Calculated properties

r2SCAN gives Hf on Ti's site in TiC (Fm-3m) (remark: not checked against measurements) a solution energy of Hf relative to bulk Hf and bulk Ti of 0.27 eV.

HSE06 on r2SCAN geometries gives an O atom (bonded to 1 In, 1 Ga and 1 Zn; 3.33 Å from the defect) at an O vacancy (charge 0; the missing O was bonded to 1 In and 2 Ga; nearest metals Ga at 1.5 Å, Ga at 1.8 Å, In at 2.9 Å, In at 2.9 Å and Zn at 3.2 Å) in amorphous In-Ga-Zn oxide (In:Ga:Zn = 1:2:1) (remark: such values missed their lab check; a learned potential made the glass) a ¹⁷O NMR quadrupolar coupling parameter C_Q of 5.39 MHz.